First-principles data

Q: What does r²SCAN+rVV10 give for one CO molecule in porous organosilicate glass (SiCOH) with two methyl groups to three Si (modelled as Si27C18O45H54) (at one cell's bottleneck, centred 2.93 Å from the nearest atom of the undisturbed glass, closest contact C to H 2.85 Å) (remark: not checked against measurements; the glass is a bond-switching model; what the saddle joins is unconfirmed; a lower path may be missing; the top is approximate, as no saddle converged)?
A: The overall permeation barrier along the optimal minimum-energy path (MEP) through the glass, referenced to the isolated gas species is -0.13 eV, the Ea for diffusion (highest transition state on the easiest route through the glass vs. the most stable site) is 0.11 eV and the ZPE correction to the activation energy of permeation is 0.01 eV.

Q: What does PBE0-D3(BJ) on r²SCAN+rVV10 geometries give for one Kr atom in compacted amorphous SiO₂ (bottleneck of one cell, ring = 7 Si + 7 O, d(bottleneck center–nearest atom) = 1.91 Å in the unperturbed host, guest–host d_min = 2.63 Å for Kr···O) (remark: not checked against measurements; the glass is a bond-switching model)?
A: The overall permeation barrier along the optimal minimum-energy path (MEP) through the glass, referenced to the isolated gas species is 3.17 eV and the Ea for diffusion (highest transition state on the easiest route through the glass vs. the most stable site) is 2.88 eV.